First-principles data

When Ca₂FeN₂ in C2/m is calculated with Boltzmann equation in r2SCAN, the relative coherence contribution to the lattice thermal conductivity at room temperature (BTE, r2SCAN) is 2.54 % and the mean phonon Γ/ω (r2SCAN, 300 K) is 1.4 %.
We ran Boltzmann equation in r2SCAN on BaTe₃O₇ in P2₁/c and found that its relative coherence contribution to the lattice thermal conductivity at room temperature (BTE, r2SCAN) is 41.61 %, its κph anisotropy ratio (max/min, 300 K, r2SCAN-BTE) is 1.41, its smallest eigenvalue of the κL tensor at room temperature (r2SCAN-BTE) is 0.90 W m-1 K-1, its ⟨Γ/ω⟩ (phonon BTE, r2SCAN, 300 K) is 3.94 % and its Tr(κL)/3 at room temperature from DFT (r2SCAN) and the Boltzmann transport equation is 1.03 W m-1 K-1.
We ran Boltzmann equation in r2SCAN on LaTiSbO₆ in P312 and found that its relative coherence contribution to the lattice thermal conductivity at room temperature (BTE, r2SCAN) is 4.90 %, its κph anisotropy ratio (max/min, 300 K, r2SCAN-BTE) is 1.24, its smallest eigenvalue of the κL tensor at room temperature (r2SCAN-BTE) is 4.28 W m-1 K-1, its mean phonon Γ/ω (r2SCAN, 300 K) is 2.0 % and its average κL (r2SCAN, 300 K) is 4.96 W m-1 K-1.
We ran Boltzmann equation in r2SCAN+rVV10 on ordered Hg₀.₂₅Zn₀.₇₅Te in Pmn2₁ and found that its relative coherence contribution to the lattice thermal conductivity at room temperature (BTE, r2SCAN) is 4.38 %, its κph anisotropy ratio (max/min, 300 K, r2SCAN-BTE) is 1.41, its smallest eigenvalue of the κL tensor at room temperature (r2SCAN-BTE) is 2.05 W m-1 K-1, its ⟨Γ/ω⟩ (phonon BTE, r2SCAN, 300 K) is 1.64 % and its r²SCAN+rVV10 κl,avg at room temperature is 2.47 W m-1 K-1.
When CdAlBiTe in R3m is calculated with Boltzmann equation in r2SCAN, the relative coherence contribution to the lattice thermal conductivity at room temperature (BTE, r2SCAN) is 1.00 %, the κph anisotropy ratio (max/min, 300 K, r2SCAN-BTE) is 1.15, the smallest eigenvalue of the κL tensor at room temperature (r2SCAN-BTE) is 6.15 W m-1 K-1, the ⟨Γ/ω⟩ (phonon BTE, r2SCAN, 300 K) is 1.10 % and the Tr(κL)/3 at room temperature from DFT (r2SCAN) and the Boltzmann transport equation is 6.78 W m-1 K-1.
We ran Boltzmann equation in r2SCAN+rVV10 on MgCdZn₂S₄ in I4̄2m and found that its relative coherence contribution to the lattice thermal conductivity at room temperature (BTE, r2SCAN) is 1.09 %, its κph anisotropy ratio (max/min, 300 K, r2SCAN-BTE) is 1.17, its smallest eigenvalue of the κL tensor at room temperature (r2SCAN-BTE) is 9.64 W m-1 K-1, its ⟨Γ/ω⟩ (phonon BTE, r2SCAN, 300 K) is 1.31 % and its r²SCAN+rVV10 κl,avg at room temperature is 10.74 W m-1 K-1.
When SrCu₂O₂ in I4₁/amd is calculated with Boltzmann equation in r2SCAN, the relative coherence contribution to the lattice thermal conductivity at room temperature (BTE, r2SCAN) is 13.49 %, the κph anisotropy ratio (max/min, 300 K, r2SCAN-BTE) is 1.10, the smallest eigenvalue of the κL tensor at room temperature (r2SCAN-BTE) is 2.41 W m-1 K-1, the ⟨Γ/ω⟩ (phonon BTE, r2SCAN, 300 K) is 5.54 % and the average κL (r2SCAN, 300 K) is 2.49 W m-1 K-1.
We ran Boltzmann equation in r2SCAN on AgInTeS in I2₁2₁2₁ and found that its relative coherence contribution to the lattice thermal conductivity at room temperature (BTE, r2SCAN) is 15.09 %, its κph anisotropy ratio (max/min, 300 K, r2SCAN-BTE) is 1.37, its smallest principal value of the lattice thermal conductivity tensor at room temperature calculated with the r²SCAN functional is 0.533 W m-1 K-1, its ⟨Γ/ω⟩ (phonon BTE, r2SCAN, 300 K) is 5.86 % and its Tr(κL)/3 at room temperature from DFT (r2SCAN) and the Boltzmann transport equation is 0.63 W m-1 K-1.
When ZnInAsSe in R3m is calculated with Boltzmann equation in r2SCAN+rVV10, the relative coherence contribution to the lattice thermal conductivity at room temperature (BTE, r2SCAN) is 0.81 %, the κph anisotropy ratio (max/min, 300 K, r2SCAN-BTE) is 1.08, the smallest eigenvalue of the κL tensor at room temperature (r2SCAN-BTE) is 9.79 W m-1 K-1, the ⟨Γ/ω⟩ (phonon BTE, r2SCAN, 300 K) is 1.56 % and the r²SCAN+rVV10 κl,avg at room temperature is 10.1 W m-1 K-1.
When ordered Hg₀.₂₅Zn₀.₇₅Se in Pmn2₁ is calculated with Boltzmann equation in r2SCAN+rVV10, the relative coherence contribution to the lattice thermal conductivity at room temperature (BTE, r2SCAN) is 5.61 %, the κph anisotropy ratio (max/min, 300 K, r2SCAN-BTE) is 1.25, the smallest eigenvalue of the κL tensor at room temperature (r2SCAN-BTE) is 2.27 W m-1 K-1, the ⟨Γ/ω⟩ (phonon BTE, r2SCAN, 300 K) is 2.43 % and the Tr(κL)/3 at room temperature from DFT (r2SCAN) and the Boltzmann transport equation is 2.64 W m-1 K-1.
We ran Boltzmann equation in r2SCAN on SrCa4(PO4)3F in P63 and found that its relative coherence contribution to the lattice thermal conductivity at room temperature (BTE, r2SCAN) is 43.21 %, its r2SCAN anisotropy ratio (max/min) of the lattice thermal conductivity κL at room temperature is 1.21, its smallest principal value of the lattice thermal conductivity tensor at room temperature calculated with the r²SCAN functional is 1.37 W m-1 K-1, its mean phonon Γ/ω (r2SCAN, 300 K) is 3.3 % and its Tr(κL)/3 at room temperature from DFT (r2SCAN) and the Boltzmann transport equation is 1.47 W m-1 K-1.
We ran Boltzmann equation in r2SCAN on Cd₃InAlO₆ in R3m and found that its relative coherence contribution to the lattice thermal conductivity at room temperature (BTE, r2SCAN) is 3.00 %, its κph anisotropy ratio (max/min, 300 K, r2SCAN-BTE) is 3.70, its smallest eigenvalue of the κL tensor at room temperature (r2SCAN-BTE) is 2.39 W m-1 K-1, its ⟨Γ/ω⟩ (phonon BTE, r2SCAN, 300 K) is 2.20 %, its Tr(κL)/3 at room temperature from DFT (r2SCAN) and the Boltzmann transport equation is 6.69 W m-1 K-1 and its r2SCAN orientationally averaged lattice thermal conductivity κ_lat for 20 nm grains at room temperature is 3.23 W m-1 K-1.
We ran Boltzmann equation in r2SCAN on CaSnTeO₆ in P312 and found that its relative coherence contribution to the lattice thermal conductivity at room temperature (BTE, r2SCAN) is 1.41 %, its κph anisotropy ratio (max/min, 300 K, r2SCAN-BTE) is 2.41, its smallest eigenvalue of the κL tensor at room temperature (r2SCAN-BTE) is 5.20 W m-1 K-1, its ⟨Γ/ω⟩ (phonon BTE, r2SCAN, 300 K) is 0.91 % and its average κL (r2SCAN, 300 K) is 10.1 W m-1 K-1.
We ran Boltzmann equation in r2SCAN+rVV10 on Ge₂Te₃ in P3̄1m and found that its relative coherence contribution to the lattice thermal conductivity at room temperature (BTE, r2SCAN) is 6.13 % and its mean relative phonon linewidth at room temperature (dispersion-corrected r2SCAN) is 2.6 %.
When ZrSi₂O₆ in C2/c is calculated with Boltzmann equation in r2SCAN, the relative coherence contribution to the lattice thermal conductivity at room temperature (BTE, r2SCAN) is 3.72 %, the κph anisotropy ratio (max/min, 300 K, r2SCAN-BTE) is 1.64, the smallest eigenvalue of the κL tensor at room temperature (r2SCAN-BTE) is 7.43 W m-1 K-1, the ⟨Γ/ω⟩ (phonon BTE, r2SCAN, 300 K) is 1.19 % and the average κL (r2SCAN, 300 K) is 9.25 W m-1 K-1.
We ran Boltzmann equation in r2SCAN on wurtz-stannite Cu₂CdSiS₄ and found that its relative coherence contribution to the lattice thermal conductivity at room temperature (BTE, r2SCAN) is 3.00 %, its κph anisotropy ratio (max/min, 300 K, r2SCAN-BTE) is 1.29, its smallest eigenvalue of the κL tensor at room temperature (r2SCAN-BTE) is 3.36 W m-1 K-1, its ⟨Γ/ω⟩ (phonon BTE, r2SCAN, 300 K) is 3.00 % and its average κL (r2SCAN, 300 K) is 4.01 W m-1 K-1.